{"compound": "Ba₂Pt₃CuSb₄", "space_group": "No. 115", "system": "Mössbauer signal from 121Sb nuclei", "method": "r²SCAN", "mean isomer shift δ with respect to InSb [mm/s]": 0.32}
{"compound": "Sb₃AsTe₆", "space_group": "No. 11", "system": "Mössbauer signal from 121Sb nuclei", "method": "r²SCAN+rVV10", "mean isomer shift δ with respect to InSb [mm/s]": -5.84}
{"compound": "Zr2Ni2InSb", "space_group": "Pm", "system": "121Sb Mössbauer spectrum", "method": "r²SCAN", "mean isomer shift δ with respect to InSb [mm/s]": 2.63}
{"compound": "Sb₇O₆F₉", "space_group": "No. 39", "system": "Mössbauer signal from 121Sb nuclei", "method": "r²SCAN+rVV10", "mean isomer shift δ with respect to InSb [mm/s]": -5.68}